{"compound": "GeMo3", "space_group": "P4/mmm, no. 123", "method": "r²SCAN+SOC", "density of states within about 0.2 eV of the Fermi level [states/eV per atom]": 0.921, "mean Fermi velocity [10⁵ m/s]": 4.139}